Q: What does r2SCAN+rVV10 give for a neutral H vacancy in Li4RuH6 in R-3c (44-atom cell)?
A: The total spin magnetic moment of the cell is 1 Bohr magnetons and the largest on-site spin moment is 0.169 Bohr magnetons.